Relaxed structures from a DFT study of interstitial Au in Zn2SnO4 (P4122)

They can include metastable forms and reference structures, such as a clean host or a free molecule. Learned potentials proposed many of the starting structures, and made any amorphous part.

A periodic cell (AuO64Sn16Zn32, charge +3), relaxed in r2SCAN with forces of up to 0.19 eV/Å left:
113
Lattice="6.133 6.133 -8.6148 6.133 -6.133 -8.6148 -6.133 6.133 -8.6148" pbc="T T T"
O 6.075 4.605 -23.692
Zn 4.755 6.152 -23.725
O 4.556 3.331 -21.711
O 4.562 6.069 -21.666
Zn 6.144 4.784 -21.596
O 7.695 3.262 -21.499
Zn 4.593 7.615 -20.602
Sn 7.512 3.06 -19.466
O 2.948 4.573 -19.467
O 6.155 4.565 -19.437
O 9.025 1.607 -19.282
O 3.006 1.588 -19.237
O 3.104 7.878 -19.213
Zn 4.564 4.637 -18.306
O 1.603 0.076 -17.259
O 7.623 0.151 -17.28
O 7.647 2.929 -17.297
O 1.605 2.983 -17.285
O 1.556 6.186 -17.274
O 1.606 9.052 -17.257
O 10.68 0.075 -17.192
O 4.638 0.214 -17.221
Zn 0 1.382 -17.22
Sn 9.236 1.473 -17.233
Sn 3.01 1.506 -17.12
Au 6.146 1.548 -17.149
O 4.561 6.154 -17.096
Sn 3.053 7.521 -17.114
O 4.634 2.935 -17.046
Zn 1.567 4.603 -16.099
O 9.31 1.624 -15.163
O -0.06 1.602 -15.144
O 3.208 1.589 -15.09
Sn -1.442 3.095 -15.084
Zn -1.391 6.16 -15.108
O -0.101 7.718 -15.114
O 3.2 7.71 -15.069
Sn -1.446 9.259 -15.145
O 3.242 -1.512 -14.954
O 6.059 -1.53 -14.966
O 9.296 -1.534 -15.036
O -0.085 4.609 -15.018
Zn 4.777 6.145 -14.997
Zn 4.756 0.029 -14.909
Sn 4.705 3.076 -14.889
O 3.22 4.546 -14.949
O 6.09 4.568 -14.927
O 5.982 1.566 -14.65
Zn 1.527 1.578 -13.953
Zn 1.517 7.723 -13.985
Zn 7.743 1.59 -13.885
Sn 9.169 -1.402 -12.954
O -1.577 3.223 -13.008
Zn 0.04 4.743 -12.984
O 4.545 -2.892 -12.943
Sn 3.046 -1.403 -12.873
Zn 6.117 -1.348 -12.86
Sn 3.068 4.743 -12.888
O 1.56 6.073 -12.9
O 4.575 6.104 -12.904
O 7.734 -2.92 -12.805
O 4.541 -0.062 -12.833
O 1.533 -0.022 -12.814
O 7.713 -0.03 -12.778
O 1.57 3.236 -12.805
O 4.529 3.279 -12.848
Zn 6.131 4.796 -12.824
O 7.739 3.239 -12.743
O -1.579 6.052 -12.748
Zn -1.651 7.919 -12.05
Zn 4.603 1.58 -11.781
O 0.051 7.644 -11.091
O 2.864 -1.595 -10.806
O 6.196 -1.564 -10.787
Sn 1.488 3.082 -10.75
O -3.045 4.574 -10.819
O 0.009 4.563 -10.805
O 2.886 4.629 -10.8
Zn 1.468 6.186 -10.843
O 6.21 -4.531 -10.666
Sn 7.588 -3.037 -10.744
Zn 1.337 0.006 -10.735
Zn 7.487 -0.009 -10.722
O 2.899 1.57 -10.664
O 6.244 1.583 -10.674
O -0.034 1.701 -10.681
Sn 7.596 3.089 -10.688
O 6.252 4.603 -10.744
Zn -1.433 5.942 -10.55
Zn -1.507 3.376 -10.218
Zn 4.553 -1.529 -9.71
Zn 4.584 4.581 -9.693
O 1.535 0.071 -8.659
O 1.563 2.946 -8.689
O 4.548 0.077 -8.572
Sn 3.048 1.441 -8.598
Zn 6.119 1.386 -8.601
O 4.537 2.932 -8.567
O 4.532 -3.17 -8.53
Zn 0.001 1.355 -8.502
O -1.554 2.816 -8.408
Zn 1.525 -1.487 -7.472
Zn -4.525 4.574 -7.509
Zn 1.492 4.562 -7.511
O 3.217 1.585 -6.524
O 3.21 -1.519 -6.37
O -0.053 1.58 -6.431
Sn -1.438 3.083 -6.378
Zn 1.571 1.579 -5.344
Sn 3.037 -1.432 -4.322
O 1.586 -0.029 -4.181
Zn -1.541 1.606 -3.199
Zn 1.372 0.051 -2.115

A periodic cell (AuO64Sn16Zn32, charge +3, atomic moments summing to 1.9 μB), relaxed in r2SCAN with forces of up to 0.16 eV/Å left:
113
Lattice="6.133 6.133 -8.6148 6.133 -6.133 -8.6148 -6.133 6.133 -8.6148" pbc="T T T"
O 6.079 4.579 -23.658
Zn 4.778 6.138 -23.725
O 4.557 3.3 -21.662
O 4.559 6.046 -21.665
Zn 6.139 4.764 -21.559
O 7.687 3.242 -21.436
Zn 4.57 7.592 -20.612
O 2.922 4.593 -19.477
O 6.169 1.558 -19.381
Sn 7.583 3.118 -19.389
O 6.167 4.576 -19.412
O 9.045 1.619 -19.277
O 2.952 1.611 -19.245
O 3.072 7.842 -19.224
Zn 4.543 4.643 -18.3
O 1.545 0.093 -17.274
O 7.742 0.072 -17.287
O 1.534 2.999 -17.289
O 7.769 3.013 -17.294
O 1.533 6.189 -17.278
O 1.58 9.049 -17.273
O 4.482 0.147 -17.213
O 10.707 0.09 -17.175
Au 6.133 1.541 -17.162
Sn 9.244 1.478 -17.216
Sn 2.96 1.525 -17.139
O 4.473 3.017 -17.065
O 4.549 6.17 -17.095
Sn 3.031 7.521 -17.114
Zn 1.531 4.615 -16.098
O 9.318 1.628 -15.151
O -0.065 1.605 -15.112
O 3.192 1.599 -15.099
Sn -1.441 3.096 -15.058
Zn -1.393 6.156 -15.119
O -0.096 7.698 -15.085
O 3.184 7.713 -15.066
Sn -1.441 9.232 -15.105
O 9.312 -1.562 -15.018
O 3.2 -1.538 -14.97
O 6.045 -1.524 -14.998
Zn 4.695 -0.003 -15.026
O 6.021 1.587 -14.985
Sn 4.645 3.12 -14.974
O -0.093 4.621 -14.971
O 6.069 4.573 -14.953
Zn 4.761 6.163 -14.996
O 3.169 4.59 -14.933
Zn 1.525 7.721 -13.961
Zn 1.526 1.581 -13.947
Zn 7.718 1.591 -13.945
O 4.535 -2.875 -12.961
Sn 9.157 -1.408 -12.954
O -1.586 3.226 -12.982
Sn 3.047 -1.386 -12.899
Zn 6.108 -1.33 -12.897
O 4.546 -0.019 -12.941
O 4.54 3.247 -12.928
Sn 3.06 4.742 -12.875
Zn 0.031 4.764 -12.942
Zn 6.125 4.78 -12.854
O 4.567 6.095 -12.91
O 7.713 -2.908 -12.817
O 1.528 -0.024 -12.814
O 7.695 -0.013 -12.827
O 1.566 3.242 -12.795
O 7.715 3.222 -12.782
O 1.548 6.101 -12.812
O -1.575 6.061 -12.614
Zn -1.639 7.932 -11.927
Zn 4.585 1.574 -11.802
Sn 7.554 -3.021 -10.757
O 2.911 -1.537 -10.83
O 6.173 -1.54 -10.819
O -3.08 4.516 -10.819
O 0.016 4.555 -10.773
O 2.924 4.593 -10.801
O 6.233 4.587 -10.768
Zn 1.506 6.165 -10.766
O 6.181 -4.515 -10.69
Zn 1.335 0.027 -10.737
Zn 7.484 -0.003 -10.74
O 2.907 1.568 -10.666
O 6.22 1.573 -10.694
O -0.045 1.702 -10.69
Sn 1.491 3.078 -10.739
Sn 7.575 3.072 -10.713
Zn -1.504 5.85 -10.484
Zn -1.503 3.327 -10.24
Zn 4.565 -1.529 -9.691
Zn 4.6 4.592 -9.661
O 1.539 0.083 -8.657
O 1.564 2.933 -8.681
Zn 6.117 -4.707 -8.604
O 4.551 0.082 -8.566
Sn 3.052 1.446 -8.589
Zn 6.113 1.399 -8.601
O 4.561 -3.163 -8.507
Zn -0.003 1.35 -8.497
O 4.545 2.933 -8.54
O -1.573 2.811 -8.419
Zn 1.533 -1.482 -7.474
Zn -4.559 4.589 -7.539
Zn 1.514 4.563 -7.512
O 3.217 1.567 -6.508
O -0.061 1.586 -6.428
Sn -1.448 3.084 -6.393
O 3.221 -1.497 -6.344
Zn 1.563 1.579 -5.336
Sn 3.032 -1.428 -4.304
O 1.576 -0.036 -4.181
Zn -1.557 1.613 -3.222
Zn 1.316 0.058 -2.119

A periodic cell (AuO64Sn16Zn32, charge +1), relaxed in r2SCAN with forces of up to 0.20 eV/Å left:
113
Lattice="6.133 6.133 -8.6148 6.133 -6.133 -8.6148 -6.133 6.133 -8.6148" pbc="T T T"
Zn 4.747 6.152 -23.689
O 6.05 4.588 -23.645
O 4.544 3.229 -21.622
Zn 6.159 4.778 -21.586
O 4.561 6.074 -21.583
O 7.733 3.203 -21.478
Zn 4.57 7.686 -20.454
O 2.968 4.499 -19.473
O 6.279 4.588 -19.522
Sn 7.61 3.06 -19.413
O 2.924 1.535 -19.313
O 6.194 1.594 -19.319
O 9.074 1.574 -19.293
O 2.921 7.772 -19.329
Zn 4.718 4.632 -18.483
O 1.811 6.137 -17.56
O 1.628 2.863 -17.37
O 1.545 0.045 -17.253
O 7.721 0.054 -17.296
O 7.689 2.926 -17.335
Sn 3.121 7.648 -17.284
O 1.534 9.027 -17.297
O 4.603 0.072 -17.191
O 10.7 0.093 -17.161
Zn -0.001 1.426 -17.184
Sn 3.071 1.376 -17.247
Zn 6.172 1.354 -17.249
Sn 9.199 1.453 -17.224
O 4.541 6.152 -17.204
O 4.433 3.064 -17.129
Zn 2.803 4.392 -16.84
Zn 7.664 4.573 -16.174
Au 0.715 5.354 -16.101
Zn 1.539 10.699 -16.137
O 6.093 1.527 -15.173
O 3.233 1.569 -15.174
O 3.187 7.709 -15.213
Zn 4.743 -0.024 -15.077
O 9.276 1.548 -15.145
O -0.096 1.603 -15.101
O -0.151 7.745 -15.111
Sn -1.491 9.248 -15.07
O 9.307 -1.544 -14.987
Sn -1.555 3.028 -14.992
Sn 4.763 3.024 -15.015
O 6.104 4.547 -14.996
O 3.361 4.556 -14.968
Zn 4.791 6.124 -15.046
O -0.34 4.575 -14.678
Zn 1.56 1.593 -14.023
Zn 7.666 1.566 -13.975
Zn 1.529 7.691 -14.038
O 4.558 -2.941 -13.016
O 4.583 -0.062 -12.98
O 4.545 3.193 -12.971
O 4.537 6.074 -12.958
O 7.699 -2.927 -12.851
Sn 3.079 -1.434 -12.935
Zn 6.124 -1.414 -12.932
Sn 9.194 -1.429 -12.919
O 7.686 -0.064 -12.873
O 1.593 -0.044 -12.904
O -1.708 3.182 -12.936
Sn 3.032 4.699 -12.936
Zn 6.087 4.76 -12.884
O -1.683 6.116 -12.896
O 1.549 6.097 -12.865
O 1.568 3.213 -12.838
O 7.635 3.201 -12.813
Zn -0.089 4.852 -12.768
Zn 4.539 1.553 -11.844
Zn -1.568 7.744 -11.821
Zn 4.571 7.686 -11.842
O 2.962 -1.58 -10.864
Zn 7.441 0.037 -10.878
O 2.9 4.567 -10.859
Sn 7.562 -3.106 -10.802
O 6.199 -1.582 -10.826
Zn 1.434 0.023 -10.807
Sn 1.414 3.07 -10.781
Sn 7.524 3.077 -10.758
O -3.256 4.566 -10.805
O 0.05 4.585 -10.793
O 6.152 4.568 -10.787
Zn 1.411 6.149 -10.766
O 6.163 -4.567 -10.687
O 0.052 1.556 -10.711
O 2.905 1.586 -10.689
O 6.147 1.574 -10.68
Zn 4.595 -1.539 -9.66
Zn -1.578 4.585 -9.704
Zn 4.526 4.623 -9.684
O 1.539 0.055 -8.686
O 1.534 2.942 -8.71
O 4.491 0.113 -8.551
Zn -0.002 1.363 -8.62
Sn 3.001 1.47 -8.617
Zn 6.011 1.542 -8.632
O 4.527 -3.17 -8.466
O -1.549 2.952 -8.542
O 4.486 2.976 -8.522
Zn 1.539 4.581 -7.545
O -0.078 1.552 -6.531
O 3.128 1.621 -6.54
Sn -1.444 3.056 -6.46
O -2.926 4.55 -6.395
O -0.069 4.554 -6.412
O 3.102 -1.574 -6.336
Zn 4.493 0.084 -6.345
Zn 1.51 1.54 -5.358
Sn 2.991 -1.436 -4.263
O 1.501 -0.055 -4.217
Zn 1.327 -0.005 -2.114

A periodic cell (AuO64Sn16Zn32, charge +2, atomic moments summing to 0.9 μB), relaxed in r2SCAN with forces of up to 0.23 eV/Å left:
113
Lattice="6.133 6.133 -8.6148 6.133 -6.133 -8.6148 -6.133 6.133 -8.6148" pbc="T T T"
Zn 4.753 6.124 -23.696
O 4.553 3.202 -21.625
Zn 6.167 4.772 -21.591
O 4.569 6.061 -21.589
O 7.735 3.2 -21.479
Zn 4.575 7.673 -20.457
O 2.964 4.513 -19.479
O 6.292 4.589 -19.531
Sn 7.613 3.055 -19.413
O 2.905 1.561 -19.289
O 6.191 1.595 -19.311
O 9.072 1.569 -19.292
O 2.917 7.761 -19.332
Zn 4.729 4.65 -18.515
O 1.807 6.133 -17.541
O 7.717 0.047 -17.293
O 1.602 2.934 -17.349
O 7.691 2.923 -17.335
Sn 3.13 7.667 -17.292
O 1.537 9.034 -17.303
O 1.536 0.072 -17.244
O 4.588 0.096 -17.184
O 10.699 0.086 -17.157
Zn -0.016 1.432 -17.182
Sn 3.06 1.401 -17.232
Zn 6.174 1.354 -17.243
Sn 9.194 1.443 -17.223
O 4.535 6.156 -17.213
O 4.413 3.094 -17.132
Zn 2.839 4.436 -16.876
Zn 7.657 4.56 -16.168
Au 0.67 5.358 -16.116
O 6.085 1.543 -15.173
O 3.22 1.593 -15.169
O 3.189 7.708 -15.219
Zn 4.748 -0.017 -15.081
O 9.273 1.529 -15.145
O -0.104 1.596 -15.097
O -0.107 7.672 -15.143
Sn -1.472 9.214 -15.064
O 9.328 -1.572 -14.995
Sn -1.575 3.006 -14.983
Sn 4.752 3.035 -15.02
O 3.304 4.583 -14.981
O 6.084 4.559 -14.999
Zn 4.777 6.135 -15.036
O -0.069 10.681 -15.038
O -0.345 4.566 -14.686
Zn 1.552 1.593 -14.014
Zn 7.66 1.56 -13.981
Zn 1.561 7.697 -14.01
O 4.561 -2.939 -13.02
O 4.582 -0.06 -12.988
O 4.527 3.206 -12.983
O 4.523 6.077 -12.96
O 7.699 -2.927 -12.855
Sn 3.081 -1.434 -12.941
Zn 6.125 -1.408 -12.939
Sn 9.2 -1.44 -12.933
O 7.693 -0.07 -12.884
O 1.596 -0.046 -12.908
O -1.694 3.187 -12.93
Sn 3.02 4.702 -12.92
Zn 6.08 4.769 -12.885
O -1.677 6.102 -12.878
O 1.526 6.084 -12.873
O 1.552 3.215 -12.827
O 7.635 3.203 -12.818
Zn -0.101 4.814 -12.753
Zn 4.539 1.553 -11.861
Zn -1.577 7.732 -11.797
Zn 4.571 7.69 -11.841
O 2.958 -1.579 -10.87
Zn 7.455 0.048 -10.894
Sn 7.549 -3.089 -10.809
O 6.199 -1.563 -10.821
Zn 1.441 0.025 -10.815
Sn 1.419 3.07 -10.765
Sn 7.53 3.082 -10.767
O -3.26 4.572 -10.798
O 0.049 4.583 -10.781
O 2.898 4.566 -10.849
O 6.152 4.57 -10.79
Zn 1.401 6.147 -10.762
O 6.159 -4.553 -10.676
O 0.057 1.552 -10.706
O 2.923 1.578 -10.678
O 6.152 1.577 -10.697
Zn 4.573 -1.572 -9.695
Zn -1.581 4.608 -9.69
Zn 4.527 4.625 -9.686
O 1.565 0.047 -8.681
Zn 6.019 1.593 -8.675
O 1.556 2.925 -8.699
Zn 0.007 1.36 -8.619
Sn 3.025 1.453 -8.613
O 4.525 -3.169 -8.459
O 4.562 0.077 -8.531
O -1.542 2.962 -8.544
O 4.502 2.96 -8.52
Zn -4.579 4.579 -7.527
Zn 1.549 4.575 -7.541
O -0.077 1.548 -6.536
O 3.145 1.6 -6.537
Sn -1.433 3.062 -6.464
O -2.919 4.553 -6.399
O -0.063 4.56 -6.414
O 3.102 -1.582 -6.328
Zn 4.458 0.068 -6.309
Zn 1.503 1.541 -5.357
Sn 2.985 -1.438 -4.253
O 1.502 -0.052 -4.212
Zn 1.319 0.005 -2.108

A periodic cell (AuO64Sn16Zn32, charge +4, atomic moments summing to 0.9 μB), relaxed in r2SCAN with forces of up to 0.27 eV/Å left:
113
Lattice="6.133 6.133 -8.6148 6.133 -6.133 -8.6148 -6.133 6.133 -8.6148" pbc="T T T"
Zn 4.794 6.125 -23.726
O 4.564 3.291 -21.66
O 4.562 6.037 -21.675
Zn 6.142 4.756 -21.57
O 7.691 3.231 -21.442
Zn 4.564 7.586 -20.629
O 2.912 4.599 -19.495
Sn 7.608 3.124 -19.407
O 6.178 4.562 -19.418
O 9.038 1.619 -19.268
O 2.941 1.614 -19.238
O 6.156 1.566 -19.236
O 3.069 7.831 -19.237
Zn 4.537 4.681 -18.336
O 1.592 0.086 -17.28
O 7.668 2.925 -17.266
O 1.504 3.008 -17.299
O 1.535 6.194 -17.295
O 1.579 9.048 -17.281
O 10.736 0.065 -17.182
O 4.602 0.275 -17.232
Sn 9.27 1.438 -17.22
Au 6.136 1.581 -17.193
Sn 2.944 1.565 -17.141
O 4.421 3.078 -17.077
O 4.553 6.177 -17.098
Sn 3.033 7.526 -17.118
Zn 1.521 4.631 -16.113
O 6.048 1.607 -15.156
O 9.323 1.617 -15.16
Zn -1.389 6.146 -15.155
O -0.06 1.603 -15.13
O 3.206 1.601 -15.108
Sn -1.438 3.094 -15.065
O -0.09 7.684 -15.089
O 3.185 7.715 -15.068
Sn -1.436 9.216 -15.109
O 3.211 -1.525 -14.981
O 6.034 -1.511 -15.011
Zn 4.68 0.005 -15.008
Sn 4.621 3.149 -14.991
O -0.095 4.621 -14.975
O 6.062 4.574 -14.958
Zn 4.752 6.175 -14.993
O -0.047 10.698 -15.047
O 3.149 4.606 -14.933
Zn 7.736 1.593 -13.957
Zn 1.528 7.707 -13.971
Zn 1.523 1.584 -13.949
O 4.533 -2.873 -12.967
Sn 9.152 -1.411 -12.968
O 4.552 -0.007 -12.957
O -1.586 3.226 -12.99
O 4.543 3.236 -12.95
Sn 3.056 -1.38 -12.907
Zn 6.11 -1.335 -12.909
O 7.688 -0.011 -12.859
Sn 3.058 4.744 -12.878
Zn 0.03 4.763 -12.946
Zn 6.123 4.78 -12.859
O 4.564 6.093 -12.91
O 7.713 -2.915 -12.828
O 1.531 -0.029 -12.826
O 1.567 3.243 -12.798
O 7.713 3.219 -12.797
O 1.54 6.108 -12.785
O -1.57 6.064 -12.577
Zn -1.699 7.927 -11.936
Zn 4.579 1.577 -11.8
Sn 7.539 -3.014 -10.77
O 2.913 -1.54 -10.831
O 6.165 -1.534 -10.837
Zn 1.327 0.032 -10.752
Zn 7.483 0 -10.759
O -3.072 4.507 -10.822
O 0.02 4.552 -10.765
O 2.931 4.575 -10.805
O 6.237 4.581 -10.779
Zn 1.518 6.134 -10.753
O 6.177 -4.519 -10.688
O 2.901 1.556 -10.674
O 6.219 1.572 -10.708
O -0.051 1.696 -10.702
Sn 1.488 3.065 -10.741
Sn 7.578 3.066 -10.722
Zn -1.53 5.813 -10.492
Zn -1.494 3.288 -10.259
Zn 4.572 -1.528 -9.701
Zn 4.608 4.56 -9.668
O 1.539 0.065 -8.67
O 1.56 2.917 -8.683
O 1.634 6.172 -8.678
Zn 6.126 -4.716 -8.61
O 4.556 0.077 -8.582
Sn 3.052 1.435 -8.597
Zn 6.117 1.402 -8.616
O 4.523 -3.161 -8.513
Zn 0 1.347 -8.496
O 4.547 2.915 -8.543
O -1.576 2.82 -8.426
Zn 1.526 -1.46 -7.457
Zn 1.513 4.537 -7.505
Zn -4.556 4.578 -7.541
O 3.224 1.55 -6.513
O 3.217 -1.503 -6.354
O -0.059 1.585 -6.43
Sn -1.445 3.082 -6.403
O 3.186 4.558 -6.41
Zn 1.569 1.571 -5.348
Sn 3.036 -1.431 -4.313
O 1.581 -0.04 -4.184
Zn -1.557 1.612 -3.228
Zn 1.31 0.054 -2.126

A periodic cell (AuO64Sn16Zn32, charge +5), relaxed in r2SCAN with forces of up to 0.51 eV/Å left:
113
Lattice="6.133 6.133 -8.6148 6.133 -6.133 -8.6148 -6.133 6.133 -8.6148" pbc="T T T"
Zn 4.78 6.133 -23.732
O 4.565 3.295 -21.668
O 4.555 6.045 -21.684
Zn 6.141 4.768 -21.589
O 7.688 3.233 -21.454
Zn 4.564 7.589 -20.631
O 2.927 4.582 -19.489
Sn 7.605 3.14 -19.427
O 6.179 4.568 -19.434
O 9.017 1.62 -19.265
O 2.962 1.591 -19.221
O 6.156 1.563 -19.202
O 3.07 7.829 -19.24
Zn 4.553 4.698 -18.363
O 1.582 0.066 -17.273
O 7.599 0.199 -17.25
O 7.627 2.934 -17.265
O 1.574 3.01 -17.291
O 1.535 6.186 -17.294
O 1.585 9.035 -17.28
O 10.68 0.067 -17.19
O 4.635 0.25 -17.222
Sn 9.269 1.485 -17.225
Au 6.121 1.577 -17.175
Sn 2.946 1.52 -17.133
O 4.624 2.943 -17.098
O 4.551 6.148 -17.094
Sn 3.036 7.51 -17.126
Zn 1.567 10.68 -16.15
Zn 1.528 4.635 -16.107
O -0.058 1.606 -15.153
O 6.067 1.579 -15.162
O 9.321 1.632 -15.172
Zn -1.391 6.156 -15.162
O 3.223 1.6 -15.116
Sn -1.432 3.105 -15.071
O -0.097 7.694 -15.096
O 3.188 7.7 -15.072
Sn -1.444 9.224 -15.119
O -0.062 10.709 -15.058
O 9.303 -1.56 -15.033
O 3.208 -1.533 -14.985
O 6.033 -1.52 -15.003
Zn 4.678 -0.023 -14.99
O -0.09 4.628 -14.982
Zn 4.757 6.169 -14.991
Sn 4.64 3.124 -14.945
O 3.177 4.578 -14.943
O 6.066 4.56 -14.944
Zn 1.516 1.591 -13.952
Zn 1.522 7.712 -13.99
Zn 7.771 1.59 -13.932
O 4.532 -2.873 -12.961
Sn 9.155 -1.413 -12.967
O 4.556 -0.006 -12.951
O -1.581 3.23 -12.996
Zn 0.03 4.764 -12.955
Sn 3.052 -1.375 -12.913
Zn 6.109 -1.347 -12.894
O 7.687 -0.018 -12.852
O 4.541 3.232 -12.92
Sn 3.052 4.746 -12.872
O 4.563 6.092 -12.903
O 7.726 -2.925 -12.818
O 1.532 -0.022 -12.836
O 1.567 3.25 -12.803
O 7.715 3.217 -12.794
Zn 6.127 4.787 -12.842
O 1.538 6.113 -12.808
O -1.569 6.063 -12.586
Zn -1.747 7.914 -11.985
Zn 4.576 1.564 -11.771
Sn 7.553 -3.024 -10.761
O 2.915 -1.536 -10.835
O 6.179 -1.542 -10.83
Zn 1.329 0.042 -10.763
Zn 7.486 -0.001 -10.753
O -3.073 4.506 -10.822
O 0.019 4.569 -10.762
O 2.908 4.612 -10.79
O 6.239 4.581 -10.772
Zn 1.509 6.143 -10.792
O 6.18 -4.52 -10.666
O 2.887 1.568 -10.67
O 6.221 1.567 -10.701
O -0.052 1.705 -10.702
Sn 1.482 3.082 -10.746
Sn 7.576 3.062 -10.72
Zn -1.541 5.811 -10.513
Zn -1.496 3.288 -10.253
Zn 4.579 -1.502 -9.709
Zn 4.605 4.558 -9.677
O 1.533 0.076 -8.676
O 1.56 2.941 -8.688
Zn 6.116 -4.738 -8.61
O 4.549 0.09 -8.584
Sn 3.047 1.448 -8.597
Zn 6.117 1.402 -8.613
O 4.53 -3.143 -8.524
Zn -0.006 1.346 -8.498
O 4.542 2.924 -8.55
O -1.571 2.803 -8.423
Zn 1.499 4.514 -7.482
Zn 1.529 -1.421 -7.438
O 3.217 1.562 -6.515
O 3.22 -1.497 -6.356
O -0.059 1.579 -6.431
Sn -1.45 3.071 -6.398
Zn 1.567 1.568 -5.349
Sn 3.035 -1.434 -4.317
O 1.585 -0.039 -4.18
Zn -1.551 1.616 -3.224
Zn 1.31 0.047 -2.128

A periodic cell (AuO64Sn16Zn32, charge +3), relaxed in r2SCAN with forces of up to 0.18 eV/Å left:
113
Lattice="6.133 6.133 -8.6148 6.133 -6.133 -8.6148 -6.133 6.133 -8.6148" pbc="T T T"
Zn 4.762 6.17 -23.661
O 4.592 3.229 -21.634
O 4.614 6.045 -21.631
Zn 6.103 4.769 -21.318
O 7.638 3.267 -21.221
O 2.937 4.57 -19.48
O 2.956 7.675 -19.408
O 2.912 1.604 -19.313
O 6.189 4.589 -19.281
O 9.06 1.575 -19.246
Sn 7.585 3.11 -19.192
Zn 4.528 4.569 -18.249
O 1.501 8.996 -17.554
O 1.521 0.182 -17.412
Sn 3.091 7.571 -17.353
O 7.704 0.046 -17.26
O 1.598 2.976 -17.335
O 1.56 6.233 -17.316
O 4.544 0.056 -17.174
Zn 6.135 1.337 -17.181
Sn 9.24 1.382 -17.207
Sn 3.066 1.463 -17.239
O 4.589 2.899 -17.151
O 7.709 2.867 -17.194
O 10.761 -0.01 -17.141
O 4.545 6.197 -17.13
Zn 0.812 10.78 -17.049
Zn 1.579 4.618 -16.162
O 3.213 1.563 -15.17
O 9.381 1.553 -15.154
O 3.109 7.826 -15.228
O 0.048 10.543 -15.181
Zn 4.741 0.037 -15.078
O -0.038 1.544 -15.141
O 6.069 1.558 -15.119
Sn -1.404 3.059 -15.081
Sn 4.708 3.066 -15.075
Zn -1.364 6.076 -15.117
Zn 4.74 6.096 -15.077
Au 1.603 9.178 -15.069
O 6.048 -1.534 -15.036
O 9.355 -1.547 -15.012
O -0.035 4.568 -15.024
O 3.215 4.56 -14.998
O 6.069 4.572 -15.036
O 0.04 7.824 -14.953
Zn 7.706 1.546 -14.053
Zn 1.575 1.499 -14
Zn 0.775 7.603 -13.06
O 4.55 -2.933 -13.007
O 4.541 -0.074 -13.03
O -1.559 3.212 -13.02
O 4.585 3.221 -13.006
O 7.716 3.251 -12.967
Sn -3.028 4.736 -12.963
Zn 6.129 4.788 -12.964
O -1.505 6.123 -13.021
O 4.542 6.07 -12.986
O 7.729 -2.913 -12.869
Zn 6.136 -1.356 -12.927
Sn 9.201 -1.419 -12.923
O 7.712 -0.059 -12.913
Zn -0.003 4.626 -12.893
Sn 3.067 4.659 -12.931
Sn 3.091 -1.453 -12.806
O 1.563 -0.11 -12.843
O 1.601 3.141 -12.827
O 1.523 5.934 -12.753
Zn -1.51 1.556 -11.891
Zn 4.526 1.557 -11.911
Zn 4.536 7.693 -11.852
Zn -1.652 7.707 -11.809
Sn 7.58 3.012 -10.972
O 6.187 1.533 -10.879
O -3.206 4.542 -10.919
O 0.11 7.693 -10.876
O 6.173 -4.529 -10.761
Sn 7.557 -3.042 -10.79
O 2.957 -1.553 -10.751
O 6.187 -1.544 -10.842
Zn 7.529 -0.016 -10.811
Sn 1.424 3.027 -10.758
O 0.041 4.517 -10.786
O 2.916 4.512 -10.85
Zn 1.394 0.009 -10.734
O 0.051 1.532 -10.701
O 2.937 1.551 -10.675
O 6.233 4.562 -10.707
Zn 1.38 6.05 -10.673
Zn 4.622 -1.572 -9.656
Zn 4.493 4.538 -9.738
Zn -1.596 4.568 -9.699
Zn 6.099 1.352 -8.847
Zn 6.127 -4.642 -8.656
O 1.599 2.903 -8.679
O 1.575 0.048 -8.633
Zn 0.001 1.352 -8.615
Sn 3.067 1.403 -8.617
O 4.573 -3.228 -8.527
O 4.613 0.071 -8.532
O -1.59 2.926 -8.539
O 4.598 2.885 -8.521
Zn 1.567 -1.556 -7.493
Zn 1.537 4.555 -7.548
O -0.082 1.531 -6.51
O 3.224 1.53 -6.533
Sn -1.379 3.062 -6.465
Sn 4.583 3.056 -6.463
O 3.248 -1.57 -6.4
O -3.036 4.413 -6.319
Zn 1.538 1.567 -5.385
O 1.573 -0.055 -4.288
Zn 1.371 0.065 -2.261
